According to DFT (PBEsol), Pt4S7Te [R3m] has a density of 7.296 g/cm³, a mean distance to the nearest neighbour of 2.395 Å, a lattice constant a of 7.252 Å, a lattice constant c of 16.97 Å and a mean distance from the Pt site to its first shell of neighbours of 2.385 Å. At the HISS level, MnPtF6 [R-3] (+1% uniaxial deformation along [11-20]) shows a calculated band gap of 4.96 eV. At the r2SCAN+rVV10 level, Ge4SnSSe4 [R3m] shows a calculated band gap of 0.43 eV. At the HSE06 hybrid DFT level, Mg3ZnSe4 [P-43m] (remark: doubtful: it includes the strain energy of another functional's geometry) shows an energy of mixing from ZnSe and MgSe in the F-43m structure of 8.534 meV/atom. At the DFT (PBEsol) level, TiCu5 [F-43m] shows a Drude plasma energy (mean over directions) of 3.574 eV, a resistivity times mean free path, ρλ (mean over directions) of 9.600 10⁻¹⁶ Ω m², a Poisson's ratio (Hill average) of 0.310, a longitudinal speed of sound in a polycrystal of 5.576 km/s, a transverse speed of sound in a polycrystal of 2.925 km/s and an elastic Debye temperature of 421.5 K. At the PET-OMat-S (machine-learned potential) level, RbNaTeCl6 [P312] (-2.4% uniaxial deformation along [1-100]) shows a volume of 34.9 Å³/atom. At the PBEsol0 level, Ag2Sc2S3Se [C2] (under biaxial strain of +1% in the (001) plane) shows a calculated smallest direct gap of 3.714 eV. At the HISS level, BaCdCu2O4 [Cmmm] shows a volume of 15.9 Å³/atom. According to DFT (PBEsol), NaPN2 [Fd-3m] (remark: without LO-TO splitting) has a top optical phonon of 1362 cm-1. According to HSE06 hybrid DFT, Ca2Zr3O8 [C2/m] has an elastic Debye temperature of 479.1 K. According to HSE06 hybrid DFT, BaLi2Te2 [I4/mmm] has a density of 4.766 g/cm³, a mean distance to the nearest neighbour of 2.956 Å, a lattice constant a of 4.403 Å and a mean distance from the Li site to its 8 nearest neighbours of 2.944 Å. At the SCAN level, SnSi3Ge6 [Cm] (remark: doubtful: it includes the strain energy of another functional's geometry) shows an energy of mixing from SnGe9 and SnSi9 in the Imm2 structure of 24.39 meV/atom. At the DFT (PBEsol) level, K2Ba2GaBO6 [Cm] (remark: doubtful) shows a hole mass (harmonic mean over directions) of 4.794 m_e. At the BEEF-vdW level, SrRhSb [P63/mmc] shows a calculated band gap of 0.00 eV. At the PET-OMat-S (machine-learned potential) level, Ti5Pt3 [P4/mmm] (remark: without LO-TO splitting) shows a top optical phonon of 287 cm-1. According to HSE03, HfV4W [F-43m] has a calculated band gap of 0.00 eV. According to HSE06 hybrid DFT, AgAl3 [Cmcm] has an energy of formation of 0.01 eV/atom. According to r2SCAN meta-GGA, Al2PSb [Pmc21] (+2.4% uniaxial deformation along [001]) (remark: doubtful) has a mean electronic relative permittivity of 9.065 and a long-wavelength refractive index (mean over directions) of 3.011. According to r2SCAN meta-GGA, PtPd3Mn4 [I4/mmm] (-2.4% uniaxial strain along [100]) has a density of states within about 0.4 eV of the Fermi level of 0.343 states/eV per atom, a highest zone-centre vibration of the computed cell of 236.9 cm⁻¹, a largest spin moment on one atom of 4.188 μB, an energy relative to the unstrained cell of 3.784 meV/atom and a uniaxial stress, positive in tension of -3.249 GPa. According to PBEsol+SOC, MnAu5 [P-62m] has a density of states within about 0.2 eV of the Fermi level of 0.423 states/eV per atom, a largest spin moment on one atom of 4.006 μB and a largest orbital moment on one atom, in size of 0.061 μB. According to HSE06 hybrid DFT, Sr2NiCuAs2 [P-6m2] has an energy of formation of -0.89 eV/atom. At the r2SCAN meta-GGA level, MgCd3S2Se2 [R3m] (pressurized to 4.5 GPa) shows a volume of 24.6 Å³/atom. According to LAK, KAg3ZrSe4 [P-43m] (remark: doubtful: it includes the strain energy of another functional's geometry) has an energy of formation of -0.88 eV/atom. At the mBEEF level, Mg2YSi2 [P4/mmm] shows an energy of formation of -0.41 eV/atom.